Computed values

ωB97M-V//ωB97X-D3(BJ) predicts that the vapor-phase elimination of atomic I from IrI3 to give IrI2 (remark: not checked against measurements; includes a large, rough spin-orbit shift; a ground state's spin is unsure) has a D_0 of 1.20 eV.
PBE0-D3(BJ)//ωB97X-D3(BJ) gives the gas-phase dissociation SiHF2I → SiHF2 + I (remark: not checked against measurements) a D_0 of 3.31 eV.
PBE0-D3(BJ)//ωB97X-D3(BJ) predicts that gas-phase ZnCl homolysis to Zn and Cl (remark: not checked against measurements) has a D_0 of 2.22 eV.
ωB97M-V//ωB97X-D3(BJ) predicts that the gas-phase dissociation TiCl3(SMe) → TiCl3 + SMe (remark: not checked against measurements; unsure, as CCSD(T) disagrees) has a D_0 of 2.42 eV.